Task: estimate the PBEsol result for a Rh cluster of 3 atoms on the Si(111) surface, each top Si site bearing a single CH3 (unreacted with the surface) (remark: the same calculation in r2SCAN+rVV10 missed its lab check; may include a change of the surface itself; an atom lies within the surface; the lowest form lies wholly beneath the top layer; the two forms lie at unlike depths, so it's no preference of shape; the flat form may be barely stable, or a saddle; the flat form isn't level).
Answer: energy of the heaped or upright form relative to the flat-lying form 9.41 eV